{"formula": "Rh(111) (clean surface)", "case": "bis(ethylcyclopentadienyl)ruthenium adsorbed on a full inhibitor layer of (dimethylamino)trimethylsilane (bound by SiMe3(NMe2) → SiC5H14N* + ½ H2; 2.0 per nm²), less one molecule per cell,, 0.99 nm² cell", "xc": "r2SCAN+rVV10", "remark": "not checked against measurements; crowded by its periodic images; r2SCAN+rVV10's magnetism here may be an artefact", "molecular E_ads, negative for exothermic adsorption [eV]": -1.20}
{"formula": "amorphous HfO2 with 6.7 OH per nm²", "case": "reaction O-H* + HfCl4 → O-HfCl3* + HCl at a full inhibitor layer of hexafluoroacetylacetone (enol) (bound by Hhfac + OH* → C5HO2F6* + H2O; 2.5 per nm²), less one molecule per cell,, 1.19 nm² cell", "xc": "r2SCAN+rVV10", "remark": "not checked against measurements; one patch of a glass that a learned potential made; the reference layer relaxed to a lower form", "TS energy relative to separated reactants [eV]": -0.84, "ΔE‡ (from the adsorbed state) [eV]": 0.78, "change in transition-state energy due to the inhibitor (inhibited − uninhibited, most favorable site on each) [eV]": 0.81, "ΔEr for forming the adsorbed products from the non-interacting reactants [eV]": -1.05, "overall reaction energy, separated reactants to separated products [eV]": -0.44}
{"formula": "Cu(111) (clean surface)", "case": "reaction [C4H9S]* + HfCp(OMe)3 → OMe* + [C4H9S]Hf(C5H5)(OMe)2 (HfCp(OMe)3 = (cyclopentadienyl)trimethoxohafnium) at a full inhibitor layer of butanethiol (bound by BuSH → C4H9S* + ½ H2; 6.1 per nm²), less one molecule per cell,, 1.48 nm² cell, gas at 10 Pa", "xc": "transition-state theory on r2SCAN+rVV10", "remark": "not checked against measurements; from a constrained structure, not a true saddle; with estimated vibrations", "Arrhenius activation energy of the reaction from the adsorbed state at 250 °C [eV]": 3.04, "log10 of the frequency factor for reaction of the adsorbed molecule in s⁻¹ at 250 °C": 10.5, "log10 of the forward rate constant from the adsorbed state (s⁻¹) at 250 °C": -18.8, "log10 γ (γ = reaction probability per collision) at 250 °C": -30.3}
{"formula": "Si(100)(2×1) saturated with one NH2/H pair per dimer (all NH2 on one side of the row)", "case": "reaction [C4H9S]* + HfCl4 → Cl* + [C4H9S]HfCl3 at a full inhibitor layer of butanethiol (bound by BuSH + NH2* → C4H9S* + NH3; 3.4 per nm²), 1.18 nm² cell, gas at 10 Pa", "xc": "transition-state theory on ωB97M-V//r2SCAN+rVV10", "remark": "not checked against measurements; the separated products may be too high; with estimated vibrations", "Ea for desorption of the gaseous product (Arrhenius, 250 °C) [eV]": 1.09, "common logarithm of k_des in s⁻¹ for the volatile product at 250 °C": 8.9}
{"formula": "OH-terminated a-MoO3 (4.1 OH/nm²) as a model for molybdenum native oxide", "case": "reaction O-H* + Ru(EtCp)2 → O-Ru(EtCp)* + EtCpH (Ru(EtCp)2 = bis(ethylcyclopentadienyl)ruthenium) at a full inhibitor layer of acetic acid (bound by AcOH + OH* → C2H3O2* + H2O; 4.1 per nm²), less one molecule per cell,, 1.46 nm² cell", "xc": "optB88-vdW//r2SCAN+rVV10", "remark": "not checked against measurements; a structure isn't fully relaxed; one patch of a glass that a learned potential made; the reference layer relaxed to a lower form", "ΔEr for forming the adsorbed products from the non-interacting reactants [eV]": -0.40, "overall reaction energy, separated reactants to separated products [eV]": 1.23}
{"formula": "bare (100) face of TiN", "case": "reaction C4H4N* + H2 → pyrrole + H* at a full inhibitor layer of pyrrole (bound by pyrrole → C4H4N* + ½ H2; 3.9 per nm²), 1.78 nm² cell, gas at 10 Pa", "xc": "transition-state theory on optB88-vdW//r2SCAN+rVV10", "remark": "r2SCAN+rVV10 missed its lab check on layers' densities and losses; a lower path may exist; includes a rearrangement of the surface", "log10(r_net / s⁻¹) per site at 150 °C, competing reactions neglected": -8.0, "log10(r_net / s⁻¹) per site at 250 °C, competing reactions neglected": -6.0, "log10(r_net / s⁻¹) per site at 350 °C, competing reactions neglected": -4.6, "log10(r_net / s⁻¹) per site at 450 °C, competing reactions neglected": -3.6}
{"formula": "a-Al2O3 with 7.2 F/nm²", "case": "reaction Ru(dmbd)(CO)3 → Ru(dmbd)(CO)2* + CO (Ru(dmbd)(CO)3 = tricarbonyl(2,3-dimethylbutadiene)ruthenium), 1.11 nm² cell", "xc": "ωB97M-V//r2SCAN+rVV10", "remark": "not checked against measurements; one patch of a glass that a learned potential made; the slab has a lower form", "ΔEr for forming the adsorbed products from the non-interacting reactants [eV]": 0.00, "overall reaction energy, separated reactants to separated products [eV]": 0.19, "desorption energy of the gaseous by-product [eV]": 0.19}
{"formula": "a-Si3N4 with 4.3 NH2/nm² and 4.3 NH/nm²", "case": "reaction [C6H5O]* + HfCl4 → Cl* + [C6H5O]HfCl3 at a full inhibitor layer of phenol (bound by phenol → C6H5O* + H*; 1.7 per nm²), 1.16 nm² cell, gas at 10 Pa", "xc": "transition-state theory on ωB97M-V//r2SCAN+rVV10", "remark": "not checked against measurements; its edge-sharing tetrahedra may be unusually reactive; one patch of a glass that a learned potential made; the slab has a lower form; with estimated vibrations", "log10(r_net / s⁻¹) per site at 150 °C, competing reactions neglected": -12.3, "log10(r_net / s⁻¹) per site at 250 °C, competing reactions neglected": -7.4, "log10(r_net / s⁻¹) per site at 350 °C, competing reactions neglected": -4.1}